Computed values

- gas-phase dissociation NHMe → NMe + H, parent molecule: methylaminyl radical: B2GP-PLYP-D3(BJ)//ωB97X-D3(BJ) (remark: not checked against measurements) bond dissociation energy at 0 K 3.51 eV